DFT results

| Compound | Space group | System | Theory | Remark | Result |
|---|---|---|---|---|---|
| TaSnS4 | P2/m | 2D slab, 2-layer-thick film | r2SCAN+D3(BJ)-ATM | - | WF 5.6 eV |
| InGa3SbP3 | R3m | - | r²SCAN | - | empirically estimated Vickers hardness 6.457 GPa; v_L (polycrystal) 5.201 km s⁻¹; S-wave velocity of the polycrystalline material 3.004 km s⁻¹; Θ_D (elastic) 346.2 K |
| tetragonal titanium hydride | - | - | GGA-PBEsol | - | average DOS within approximately ±0.2 eV of the Fermi level 0.381 states/eV per atom |
| TiGeO4 | Cmmm | (010)-oriented surface, 6.5 Å thick | GGA-PBE | - | ionization potential 7.8 eV |
| diamond cubic Si | Fd-3m | (001) surface, 12.2 Å film, hydrogen-capped | HSE06@PBE | - | ionization potential 5.3 eV |
| Si2CGe | P-4m2 | Si(Ge)⁰, -1% biaxial strain in the (001) plane of the ordered structure, 32-atom supercell, referenced to the pure elements | LDA | - | formation energy E_f -0.2 eV |
| Ga2AlAs3 | P3m1 | (11-20) surface, 4.0 Å film | r²SCAN | - | surface energy per unit area 0.6 J/m2 |
| Cd3Hg3S3TeSe2 | P31m | - | LDA | - | theoretical bandgap energy 0.0 eV |
| SiGeO4 | C222_1 | - | GGA-PBEsol | - | harmonic average of the effective mass of holes over crystal directions 2.578 mₑ; SiO2–GeO2 mixing energy (P41212 endmembers as reference) 13.57 meV/atom |
| CuPt-ordered AlGaAs2 | R3m | (11-20) surface, 10.0 Å film | GGA-PBEsol | - | electron affinity 4.5 eV |
| Hf2TaNbC4 | C2/m | (010) surface, 4.8 Å film | r²SCAN | - | average DOS within approximately ±0.2 eV of the Fermi level 0.476 states/eV per atom |
| beta-cobalt | - | (001)-oriented surface, 19.3 Å thick | GGA-PBEsol | - | average DOS within approximately ±0.2 eV of the Fermi level 1.145 states/eV per atom; degree of spin polarisation around E_F -74.18 %; largest single-site spin moment (m_max) 1.806 Bohr magnetons |
| MoNiP | P-62m | Cu substituting for Ni, 1 in 9 | GGA-PBEsol | - | unit-cell parameter a 5.826 Å; cell parameter along the c axis 3.685 Å; mean dopant–neighbour distance over the 12 closest atoms 2.573 Å; atomic volume change ΔΩ/Ω_0 0.431 % |
| Ge2BiSbTe5 | R3m | Hf(Bi), sublattice concentration 1/4 | rVV10 | - | theoretical gap between the highest occupied and lowest unoccupied levels 0.000 eV |
| BaCd2Sb2 | - | thin film exposing the (10-11) face, ~7 Å thick, indexed on the ordered crystal's axes | GGA-PBEsol | - | electron affinity 3.2 eV |
| TiMo | P2_1/m | (001)-oriented surface, 15.2 Å thick | GGA-PBE | - | average DOS within approximately ±0.2 eV of the Fermi level 1.299 states/eV per atom |
| BaSr3In2Ta2O12 | I4mm | - | GGA-PBE | - | theoretical bandgap energy 0.9 eV |
| cubic Laves phase TiCo2 | - | Pd(Co), sublattice concentration 1/16 | GGA-PBE | doubtful: it includes the strain energy of another functional's geometry | substitution energy 0.4 eV |
| Hf4Te3SO20 | Pm | - | GGA-PBE | - | mean atomic volume 18 A^3/atom |
| Hf2Zr2P4ICl3 | - | 2D slab | r²SCAN | doubtful | ionization potential 5.9 eV |
| InGaSe2 | Cm | sheet, 1 layer | PBEsol+D3 | doubtful | ionization potential 5.2 eV |
| G-phase MnAl12 | - | (001)-oriented surface, 7.4 Å thick | r²SCAN | - | surface energy per unit area 1.2 J/m2 |
| HfTi4N5 | R-3m | C(N) (site 2 of 3), sublattice concentration 1/20 | GGA-PBEsol | - | average DOS within approximately ±0.4 eV of the Fermi level 0.374 states/eV per atom |
| Na2HgO2 | - | thin film exposing the (110) face, approximately 7 Å thick, with Cu on the outermost Hg sites | PBE+D3(BJ) | - | largest single-site spin moment (m_max) 0.341 Bohr magnetons |
| SiGe | Pnma | (001)-oriented surface, 10.3-Å-thick slab passivated with hydrogen | GGA-PBE | - | ionization potential 4.4 eV |
| CaAg2GeO4 | I-42m | P substituting for O, 1 in 16 | GGA-PBEsol | - | unit-cell parameter a 4.940 Å; cell parameter along the c axis 9.879 Å; mean dopant–nearest-neighbour distance 2.256 Å; atomic volume change ΔΩ/Ω_0 0.230 % |
| Ti2SiGe | P2/m | (110)-oriented surface, 9.1 Å thick | GGA-PBE | - | mean nearest-neighbour distance 2.589 Å; slab thickness between the outermost nuclei 7.454 Å; minimum distance between any two atoms 2.538 Å |
| Ba2ZrTiO6 | P4mm | - | PW91 | - | ΔH_f -3.4 eV atom⁻¹ |
| VSSe | P3m1 | sheet, 1 layer | PBE+D3(BJ) | doubtful | mean nearest-neighbour distance 2.387 Å; out-of-plane distance between the outermost atoms 3.067 Å; unit-cell parameter a 3.219 Å |
| HfNi4As2 | - | thin film exposing the (001) face, around 8 Å in thickness, indices relative to the ordered structure's axes, outermost Ni exchanged for Pt | GGA-PBEsol | - | WF 5.0 eV |
| TiCrV2O8 | C2/m | - | LDA | doubtful | ΔH_f -2.8 eV atom⁻¹ |
| alpha-titanium trichloride | - | 2D slab, 2-layer-thick film | PBE+D3(BJ) | - | energy of cleavage 0.2 J/m2 |